SbBO3 (R3c) was studied in r2SCAN, where its volumetric mass density equals 4.24 g/cm³, its energy relative to competing phases equals 77 meV atom⁻¹ and its atomisation energy per atom equals 5.37 eV per atom. InO(OH) (Pmn21) was studied in r2SCAN, where its volumetric mass density equals 6.11 g/cm³, its energy relative to competing phases equals -3 meV atom⁻¹ and its atomisation energy per atom equals 4.18 eV per atom. As measured, it has a density of 6.25 g/cm³ (X-ray density). Within HSE06, RbCl3 (Pnma) is found to have a formation energy of -1.06 eV per atom. Li3H2F (Immm) was studied in HSE06, where its calculated band-gap energy equals 5.60 eV.